Simulation summary

K2CaMgF6 (P4/mmm)
functional: DFT-HSE06
calculated direct band gap: 8.90 eV
calculated electronic band gap E$_{g}$ with SOC included: 8.69 eV

Fr2BiInI6 (Fm-3m)
functional: DFT-HSE06
calculated direct band gap: 0.44 eV
calculated electronic band gap E$_{g}$ with SOC included: 0.32 eV
calculated SOC-corrected minimum direct gap: 0.32 eV

MnAlF5 (Cmcm)
functional: DFT-HSE06
calculated direct band gap: 6.08 eV

Ca2MnSbO6 (P21/m)
functional: DFT-HSE06
calculated direct band gap: 2.49 eV
calculated electronic band gap E$_{g}$ with SOC included: 2.30 eV

MgCdS2 (P3m1)
functional: DFT-HSE06
calculated direct band gap: 2.70 eV
calculated electronic band gap E$_{g}$ with SOC included: 2.68 eV

Br6 Cs2 Na1 V1 (Fm-3m)
functional: r²SCAN+U+rVV10
calculated direct band gap: 1.52 eV

Au2 Cs5 I1 O1 (Immm)
functional: DFT-HSE06
calculated direct band gap: 2.00 eV
calculated electronic band gap E$_{g}$ with SOC included: 1.94 eV
calculated SOC-corrected minimum direct gap: 1.94 eV

Y3TcO7 (C2221)
functional: DFT-r2SCAN
calculated direct band gap: 0.61 eV

Cu3 O8 Pb2 Sm1 Sr2 (P4/mmm)
functional: DFT-r2SCAN
remark: 4f levels left out
calculated direct band gap: 0.56 eV
calculated electronic band gap E$_{g}$ with SOC included: 0.43 eV

K2TeClF5 (P21/c)
functional: DFT-HSE06
calculated direct band gap: 6.08 eV
calculated electronic band gap E$_{g}$ with SOC included: 5.93 eV
calculated SOC-corrected minimum direct gap: 5.93 eV

Ga3 K1 Rb1 (I4/mmm)
functional: DFT-HSE06
calculated direct band gap: 0.72 eV
calculated electronic band gap E$_{g}$ with SOC included: 0.59 eV

Co1 F6 Sn1 Zn1 (P312)
functional: r²SCAN+U
calculated direct band gap: 3.52 eV
calculated electronic band gap E$_{g}$ with SOC included: 3.44 eV

Cd1 I1 Mg2 O6 (R3)
functional: DFT-HSE06
calculated direct band gap: 1.50 eV
calculated electronic band gap E$_{g}$ with SOC included: 1.16 eV

C15H21NO2 (P-1)
functional: DFT-HSE06
calculated direct band gap: 5.62 eV
calculated electronic band gap E$_{g}$ with SOC included: 5.62 eV

K1 P2 Se6 Y1 (P2$_{1}$2$_{1}$2$_{1}$)
functional: r²SCAN+rVV10
calculated direct band gap: 2.29 eV

RaFe2F7 (P-1)
functional: r²SCAN+U
calculated direct band gap: 2.33 eV
calculated electronic band gap E$_{g}$ with SOC included: 0.56 eV